Ca$_{2}$CuGa$_{7}$ (P4mm, tetragonal) / r2SCAN / average Ca Bader charge: 1.39 e / average Cu Bader charge: -0.57 e / average Ga Bader charge: -0.32 e
Hf$_{2}$Ni$_{2}$Rh$_{4}$B (I4/mmm, tetragonal) / r2SCAN / average Hf Bader charge: 1.80 e / average Ni Bader charge: -0.25 e / average Rh Bader charge: -0.79 e / average B Bader charge: 0.06 e
YCo$_{2}$B$_{2}$ (C2/c, monoclinic) / r2SCAN / average Y Bader charge: 1.74 e / average Co Bader charge: -0.28 e / average B Bader charge: -0.59 e
C$_{6}$H$_{15}$N$_{3}$OP$_{2}$ (P$\bar{3}$, trigonal) / r²SCAN+rVV10 / average C Bader charge: 0.00 e / average H Bader charge: 0.04 e / average P Bader charge: 2.65 e / average O Bader charge: -1.53 e / average N Bader charge: -1.47 e
Sr3V2H2O5 (Immm) / r2SCAN / average Sr Bader charge: 1.57 e / average V Bader charge: 1.75 e / average O Bader charge: -1.40 e / average H Bader charge: -0.61 e
HfZr$_{3}$Cu$_{2}$ (P4mm, tetragonal) / r2SCAN / average Cu Bader charge: -1.25 e
Na$_{2}$CrSnBr$_{6}$ (P1, triclinic) / r²SCAN+U+rVV10 / average Na Bader charge: 0.87 e / average Cr Bader charge: 1.29 e / average Sn Bader charge: 1.20 e / average Br Bader charge: -0.71 e
C26H32N2O2 (P1) / r²SCAN+rVV10 / average C Bader charge: 0.16 e / average H Bader charge: 0.02 e / average O Bader charge: -1.17 e / average N Bader charge: -1.29 e
Ag$_{4}$Zn$_{4}$Al (I4/mmm, tetragonal) / r2SCAN / average Ag Bader charge: -0.43 e / average Zn Bader charge: 0.14 e / average Al Bader charge: 1.19 e
Ba$_{2}$Sr$_{3}$InAl$_{5}$ (P$\bar{6}$m2, hexagonal) / r2SCAN / average Ba Bader charge: 0.99 e / average Sr Bader charge: 1.24 e / average In Bader charge: -2.22 e / average Al Bader charge: -0.70 e
BiInSnO$_{6}$ (P4$_{2}$nm, tetragonal) / r2SCAN / average Bi Bader charge: 2.66 e / average In Bader charge: 2.04 e / average Sn Bader charge: 2.61 e / average O Bader charge: -1.22 e
GdYbAgS$_{3}$ (C2/m, monoclinic) / r2SCAN / average Ag Bader charge: 0.34 e / average Gd Bader charge: 1.87 e / average Yb Bader charge: 1.62 e / average S Bader charge: -1.27 e
LaAuO2 (P63/mmc) / r2SCAN / average La Bader charge: 2.16 e / average Au Bader charge: 0.30 e / average O Bader charge: -1.23 e
BaPtSn$_{4}$ (Cmcm, orthorhombic) / r2SCAN / average Ba Bader charge: 1.20 e / average Pt Bader charge: -1.31 e / average Sn Bader charge: 0.03 e
Ce3Th2O9 (Cm) / r²SCAN+U / average Ce Bader charge: 2.23 e / average Th Bader charge: 2.77 e / average O Bader charge: -1.36 e
HfCl$_{4}$ (P2/c, monoclinic) / r²SCAN+rVV10 / average Hf Bader charge: 2.46 e / average Cl Bader charge: -0.61 e
Au$_{5}$AlSn$_{2}$ (C2/m, monoclinic) / r2SCAN / average Au Bader charge: -0.69 e / average Al Bader charge: 1.91 e / average Sn Bader charge: 0.77 e
Sr$_{8}$NiIn$_{2}$ (C2/m, monoclinic) / r2SCAN / average Sr Bader charge: 0.89 e / average Ni Bader charge: -2.23 e / average In Bader charge: -2.46 e
BiRhS2 (P3m1) / r²SCAN+rVV10 / average Bi Bader charge: 0.47 e / average Rh Bader charge: 0.62 e / average S Bader charge: -0.54 e
Fr$_{2}$NpBr$_{6}$ (Fm$\bar{3}$m, cubic) / r²SCAN+U / average Fr Bader charge: 0.88 e / average Np Bader charge: 2.16 e / average Br Bader charge: -0.65 e
NpTe$_{3}$ (Cmcm, orthorhombic) / r²SCAN+rVV10 / average Np Bader charge: 1.60 e / average Te Bader charge: -0.53 e
CaPd2Au3 (P6/mmm) / r2SCAN / average Ca Bader charge: 1.51 e / average Pd Bader charge: -0.27 e / average Au Bader charge: -0.32 e
V$_{11}$Ga (Immm, orthorhombic) / r2SCAN / average V Bader charge: 0.10 e / average Ga Bader charge: -1.06 e
Y2NiSi3 (P6/mmm) / r2SCAN / average Y Bader charge: 1.69 e / average Ni Bader charge: -1.04 e / average Si Bader charge: -0.78 e
LaMnSi$_{2}$ (P2$_{1}$/m, monoclinic) / r2SCAN / average La Bader charge: 1.41 e / average Mn Bader charge: 0.35 e / average Si Bader charge: -0.88 e
Nb$_{3}$VO$_{8}$ (Cm, monoclinic) / r²SCAN+U / average Nb Bader charge: 2.69 e / average V Bader charge: 1.72 e / average O Bader charge: -1.22 e
HfBi (Pmmn) / r²SCAN+rVV10 / average Hf Bader charge: 0.81 e / average Bi Bader charge: -0.81 e
MgAu$_{6}$ (P4/mmm, tetragonal) / r2SCAN / average Mg Bader charge: 1.66 e / average Au Bader charge: -0.28 e
PbY5Te4 (I4/m) / r²SCAN+rVV10 / average Pb Bader charge: -2.04 e / average Y Bader charge: 1.66 e / average Te Bader charge: -1.57 e
Tl$_{2}$HCl$_{3}$ (P$\bar{1}$, triclinic) / r²SCAN+rVV10 / average Tl Bader charge: 0.75 e / average H Bader charge: 0.40 e / average Cl Bader charge: -0.63 e
La2MgCu4Si3 (P-4m2) / r2SCAN / average La Bader charge: 1.50 e / average Mg Bader charge: 1.49 e / average Cu Bader charge: -0.63 e / average Si Bader charge: -0.65 e
VMoCo6 (P4/mmm) / r2SCAN / average V Bader charge: 1.13 e / average Mo Bader charge: 0.70 e / average Co Bader charge: -0.30 e